Simulation summary

Within r2SCAN+rVV10, Ru2MoAl3 in P4/mmm (on the lattice of Ti3MoRu2) is found to have a density of states within about 0.2 eV of the Fermi level of 0.655 states/eV per atom.